Computed values

[DFT-HSE06] Mg7Sb (P-6m2, No. 187), indium dopant on a magnesium site (site 2 of 3), 1 of 42 replaced (remark: doubtful): substitution energy = -0.4 eV